freestanding (10-10)-oriented film of wurtzite GaN (P63mc, 2 cation layers thick), uncovered surfaces by r2SCAN+rVV10 (remark: not checked against measurements; the film left that phase as it relaxed, and what it became depends on the search) -> bond length averaged over cation layer 1 as counted from each of the two surfaces 1.866 Å
isolated slab with 8 metal-atom layers built from bulk P21/c Hf$_{0.5}$Zr$_{0.5}$O$_{2}$ in the (-101) orientation, ordering: alternating Hf/Zr planes, surface substitution: O → NH, 1 per face per cell, cell area: 35 Å² by r2SCAN+rVV10 (remark: not checked against measurements) -> bond length averaged over cation layer 1 as counted from each of the two surfaces 2.098 Å, bond length averaged over cation layer 2 as counted from each of the two surfaces 2.132 Å, bond length averaged over cation layer 3 as counted from each of the two surfaces 2.138 Å, bond length averaged over cation layer 4 as counted from each of the two surfaces 2.135 Å
unsupported 2-cation-layer HfO$_{2}$ (111) slab cleaved from the centrosymmetric orthorhombic Pbcn phase, bare slab, Miller indices for a 4.9 × 5.7 × 5.2 Å cell by r2SCAN+rVV10 (remark: not checked against measurements) -> bond length averaged over cation layer 1 as counted from each of the two surfaces 2.042 Å
a free-standing (110) film of 12 cation layers cut from polar orthorhombic (Pca21) ZrO2, polar axis c, bare by r2SCAN+rVV10 (remark: not checked against measurements) -> bond length averaged over cation layer 1 as counted from each of the two surfaces 2.075 Å, bond length averaged over cation layer 2 as counted from each of the two surfaces 2.143 Å, bond length averaged over cation layer 3 as counted from each of the two surfaces 2.144 Å, bond length averaged over cation layer 4 as counted from each of the two surfaces 2.148 Å, bond length averaged over cation layer 5 as counted from each of the two surfaces 2.148 Å, bond length averaged over cation layer 6 as counted from each of the two surfaces 2.148 Å
isolated ZnO(100) slab of 6 cation planes built from the B1 (Fm-3m) phase, uncovered surfaces by r2SCAN+rVV10 (remark: not checked against measurements) -> bond length averaged over cation layer 1 as counted from each of the two surfaces 2.125 Å, bond length averaged over cation layer 2 as counted from each of the two surfaces 2.132 Å, bond length averaged over cation layer 3 as counted from each of the two surfaces 2.129 Å
free-standing α-PbO$_{2}$-type (Pbcn) SnO$_{2}$(001) slab with 7 cation layers, bare slab, Miller indices for a 4.7 × 5.7 × 5.2 Å cell by r2SCAN+rVV10 (remark: not checked against measurements) -> bond length averaged over cation layer 1 as counted from each of the two surfaces 2.042 Å, bond length averaged over cation layer 2 as counted from each of the two surfaces 2.059 Å, bond length averaged over cation layer 3 as counted from each of the two surfaces 2.065 Å, bond length averaged over cation layer 4 as counted from each of the two surfaces 2.063 Å
isolated MgO(110) slab of 10 cation planes built from the B1 (Fm-3m) phase, 2 by 2 cell, top and bottom faces each with 2 × (peroxidic O added) per 50 Å² cell by r2SCAN+rVV10 (remark: not checked against measurements) -> bond length averaged over cation layer 1 as counted from each of the two surfaces 1.987 Å, bond length averaged over cation layer 2 as counted from each of the two surfaces 2.085 Å, bond length averaged over cation layer 3 as counted from each of the two surfaces 2.090 Å, bond length averaged over cation layer 4 as counted from each of the two surfaces 2.093 Å, bond length averaged over cation layer 5 as counted from each of the two surfaces 2.094 Å
a free-standing (001) film of 6 cation layers cut from θ (C2/m) Al2O3, indexed on a 11.8 × 2.9 × 5.6 Å cell, 2×1 cell, with 2 HF taken up on each face per 34 Å² cell by r2SCAN+rVV10 (remark: not checked against measurements) -> bond length averaged over cation layer 1 as counted from each of the two surfaces 1.831 Å, bond length averaged over cation layer 2 as counted from each of the two surfaces 1.851 Å, bond length averaged over cation layer 3 as counted from each of the two surfaces 1.850 Å